Calculated properties

crystal	case	functional	remark	result
conversion of [Sb(OH)3] to [Sb(NH2OH)(OH)3] by uptake of one NH2OH molecule in water	ligand, in any protonation state: hydroxylamine	ωB97M-V/SMD//B3LYP-D4 with 12 explicit outer waters plus a DLPNO-CCSD(T) correction found without them	not checked against measurements, and ωB97M-V/SMD's mean absolute error on binding constants is 1.8 log units	logarithm of the equilibrium constant (log_10 K) at 25 °C 0.4
ligand-exchange equilibrium [MoOF4(OH)]⁻ + HF ⇌ [MoOF5]⁻ + H2O in water	-	r2SCAN-D4/SMD//B3LYP-D4 with no outer waters	not checked against measurements, and ωB97M-V/SMD's mean absolute error on binding constants is 8.1 log units	logarithm of the equilibrium constant (log_10 K) at 25 °C 3.1
the aqueous equilibrium [Zr(OH)4(H2O)2] + CH3O3S⁻ + H⁺ ⇌ [Zr(CH3O3S)(OH)3(H2O)2] + H2O	ligand, in any protonation state: methanesulfonate	PBE0-D3(BJ)/SMD//B3LYP-D4 with no outer waters and a literature proton hydration energy	not checked against measurements, and ωB97M-V/SMD's mean absolute error on binding constants is 8.1 log units	logarithm of the equilibrium constant (log_10 K) at 25 °C 8.2
the aqueous equilibrium [TiOCl2(H2O)3] + Cl⁻ + H⁺ ⇌ [TiCl3(OH)(H2O)2] + H2O	-	LC-ωPBE-D3(BJ)/SMD//B3LYP-D4 with no outer waters and a literature proton hydration energy	not checked against measurements, and ωB97M-V/SMD's mean absolute error on binding constants is 8.1 log units; a structure keeps a stray imaginary mode	logarithm of the equilibrium constant (log_10 K) at 25 °C 3.6
complexation reaction [Sn(OH)4(H2O)2] + NH2OH ⇌ [Sn(NH2OH)(OH)4(H2O)] + H2O in aqueous medium	ligand, in any protonation state: hydroxylamine	PBE0-D3(BJ)/SMD//B3LYP-D4 with 12 explicit outer waters	not checked against measurements, and ωB97M-V/SMD's mean absolute error on binding constants is 1.8 log units	logarithm of the equilibrium constant (log_10 K) at 25 °C 1.4
the aqueous equilibrium [Ge(OH)4] + C4H6O6 ⇌ [Ge(C4H4O6)(OH)2(H2O)] + H2O	ligand, in any protonation state: L-tartrate	ωB97M-V/SMD//B3LYP-D4 with 12 explicit outer waters plus a DLPNO-CCSD(T) correction found without them	not checked against measurements, and ωB97M-V/SMD's mean absolute error on binding constants is 1.8 log units	logarithm of the equilibrium constant (log_10 K) at 25 °C 3.3
[Ti(H3SiO4)(OH)(H2O)4]²⁺(aq) + H4SiO4(aq) ⇌ [Ti(H3SiO4)2(H2O)4]²⁺(aq) + H2O	ligand, in any protonation state: silicate	r2SCAN-D4/SMD//B3LYP-D4 with 12 explicit outer waters	not checked against measurements, and ωB97M-V/SMD's mean absolute error on binding constants is 1.8 log units	logarithm of the equilibrium constant (log_10 K) at 25 °C -3.3
the aqueous equilibrium [MoO3(OH)]⁻ + H2O2 ⇌ [MoO2(O2)(OH)]⁻ + H2O	ligand, in any protonation state: peroxide	r2SCAN-D4/SMD//B3LYP-D4 with 12 explicit outer waters	not checked against measurements, and ωB97M-V/SMD's mean absolute error on binding constants is 1.8 log units	logarithm of the equilibrium constant (log_10 K) at 25 °C 2.9
uptake of one C2H8O7P2 molecule by [Sn(OH)4(H2O)2](aq) to produce [Sn(C2H6O7P2)(OH)2(H2O)2](aq) with loss of 2 H2O	ligand, in any protonation state: 1-hydroxyethane-1,1-diphosphonate	ωB97M-V/SMD//B3LYP-D4 with 12 explicit outer waters	not checked against measurements, and ωB97M-V/SMD's mean absolute error on binding constants is 1.8 log units	logarithm of the equilibrium constant (log_10 K) at 25 °C 5.9; ΔG°_rxn(25 °C) -33.8 kJ mol⁻¹
complexation reaction [WO2(OH)2(H2O)2] + H2O2 ⇌ [WO(O2)(OH)2(H2O)2] + H2O in aqueous medium	ligand, in any protonation state: peroxide	r2SCAN-D4/SMD//B3LYP-D4 with 12 explicit outer waters	not checked against measurements, and ωB97M-V/SMD's mean absolute error on binding constants is 1.8 log units	logarithm of the equilibrium constant (log_10 K) at 25 °C 4.3
the aqueous equilibrium [As(OH)3] + C3H4O4 ⇌ [As(C3H3O4)(OH)2] + H2O	ligand, in any protonation state: malonate	PBE0-D3(BJ)/SMD//B3LYP-D4 with 12 explicit outer waters	not checked against measurements, and ωB97M-V/SMD's mean absolute error on binding constants is 1.8 log units; a structure keeps a stray imaginary mode	logarithm of the equilibrium constant (log_10 K) at 25 °C -3.1
aqueous equilibrium [GeF3(OH)2]⁻ + HF ⇌ [GeF4(OH)(H2O)]⁻	-	ωB97M-V/C-PCM//B3LYP-D4 with no outer waters	not checked against measurements, and ωB97M-V/SMD's mean absolute error on binding constants is 8.1 log units	logarithm of the equilibrium constant (log_10 K) at 25 °C 2.9
the aqueous equilibrium [CrO2F(OH)] + HF ⇌ [CrO2F2] + H2O	-	LC-ωPBE-D3(BJ)/SMD//B3LYP-D4 with no outer waters	not checked against measurements, and ωB97M-V/SMD's mean absolute error on binding constants is 8.1 log units	logarithm of the equilibrium constant (log_10 K) at 25 °C -1.0
complexation reaction [Si(OH)4] + C2H5NO2 ⇌ [Si(C2H4NO2)(OH)3] + H2O in aqueous medium	ligand, in any protonation state: acetohydroxamate	DLPNO-CCSD(T)/CBS//B3LYP-D4 plus ωB97M-V/SMD solvation with no outer waters	not checked against measurements, and ωB97M-V/SMD's mean absolute error on binding constants is 8.1 log units	logarithm of the equilibrium constant (log_10 K) at 25 °C -1.4
the aqueous equilibrium [Si(OH)4] + C7H6O3 ⇌ [Si(C7H5O3)(OH)3] + H2O	ligand, in any protonation state: salicylate	PBE0-D3(BJ)/SMD//B3LYP-D4 with no outer waters	not checked against measurements, and ωB97M-V/SMD's mean absolute error on binding constants is 8.1 log units	logarithm of the equilibrium constant (log_10 K) at 25 °C -3.3
the aqueous equilibrium [TeO(HO2)(OH)4]⁻ + H2O2 ⇌ [TeO(HO2)2(OH)3]⁻ + H2O	ligand, in any protonation state: peroxide	ωB97M-V/SMD//B3LYP-D4 with 12 explicit outer waters plus a DLPNO-CCSD(T) correction found without them	not checked against measurements, and ωB97M-V/SMD's mean absolute error on binding constants is 1.8 log units	logarithm of the equilibrium constant (log_10 K) at 25 °C 2.0
the aqueous equilibrium [NbO(OH)3(H2O)2] + C2H4O2 ⇌ [NbO(C2H3O2)(OH)2(H2O)] + 2 H2O	ligand, in any protonation state: acetate	ωB97M-V/SMD//B3LYP-D4 with no outer waters	not checked against measurements, and ωB97M-V/SMD's mean absolute error on binding constants is 8.1 log units	logarithm of the equilibrium constant (log_10 K) at 25 °C 3.5; ΔG°_rxn(25 °C) -19.8 kJ mol⁻¹
conversion of [Si(OH)4] to [Si(C2HO4)(OH)3(H2O)] by uptake of one C2H2O4 molecule in water	ligand, in any protonation state: oxalate	PBE0-D3(BJ)/SMD//B3LYP-D4 with 12 explicit outer waters	not checked against measurements, and ωB97M-V/SMD's mean absolute error on binding constants is 1.8 log units	logarithm of the equilibrium constant (log_10 K) at 25 °C -8.1
the aqueous equilibrium [Hf(OH)4(H2O)2] + H2NSO3⁻ + H⁺ ⇌ [Hf(H2NSO3)(OH)3(H2O)2] + H2O	ligand, in any protonation state: sulfamate	ωB97M-V/SMD//B3LYP-D4 with 12 explicit outer waters	not checked against measurements, and ωB97M-V/SMD's mean absolute error on binding constants is 1.8 log units	logarithm of the equilibrium constant (log_10 K) at 25 °C 4.3; ΔG°_rxn(25 °C) -24.8 kJ mol⁻¹
reaction [Zr(OH)2(H2O)6]²⁺ + NH2OH ⇌ [Zr(NH2O)(OH)(H2O)5]²⁺ + 2 H2O in aqueous solution	ligand, in any protonation state: hydroxylamine	ωB97M-V/SMD//B3LYP-D4 with 12 explicit outer waters	not checked against measurements, and ωB97M-V/SMD's mean absolute error on binding constants is 1.8 log units	logarithm of the equilibrium constant (log_10 K) at 25 °C 5.6; ΔG°_rxn(25 °C) -31.9 kJ mol⁻¹
the aqueous equilibrium [WO2(OH)2(H2O)2] + H3PO4 ⇌ [WO2(H2PO4)(OH)(H2O)2] + H2O	ligand, in any protonation state: phosphate	r2SCAN-D4/SMD//B3LYP-D4 with no outer waters	not checked against measurements, and ωB97M-V/SMD's mean absolute error on binding constants is 8.1 log units	logarithm of the equilibrium constant (log_10 K) at 25 °C 2.2
the aqueous equilibrium [SiO(OH)3]⁻ + C3H6O3 ⇌ [Si(C3H4O3)(OH)3]⁻ + H2O	ligand, in any protonation state: L-lactate	ωB97M-V/SMD//B3LYP-D4 with 12 explicit outer waters	not checked against measurements, and ωB97M-V/SMD's mean absolute error on binding constants is 1.8 log units	logarithm of the equilibrium constant (log_10 K) at 25 °C 6.2; ΔG°_rxn(25 °C) -35.6 kJ mol⁻¹
the aqueous equilibrium [VO(O2)(H2O)4]⁺ + H2O2 ⇌ [VO(H2O2)(O2)(H2O)3]⁺ + H2O	ligand, in any protonation state: peroxide	ωB97M-V/SMD//B3LYP-D4 with no outer waters	not checked against measurements, and ωB97M-V/SMD's mean absolute error on binding constants is 8.1 log units	logarithm of the equilibrium constant (log_10 K) at 25 °C -4.9; ΔG°_rxn(25 °C) 27.9 kJ mol⁻¹
the aqueous equilibrium [Hf(OH)4(H2O)2] + NH3 ⇌ [Hf(NH3)(OH)4(H2O)] + H2O	-	ωB97M-V/SMD//B3LYP-D4 with 12 explicit outer waters plus a DLPNO-CCSD(T) correction found without them	not checked against measurements, and ωB97M-V/SMD's mean absolute error on binding constants is 1.8 log units	logarithm of the equilibrium constant (log_10 K) at 25 °C 2.1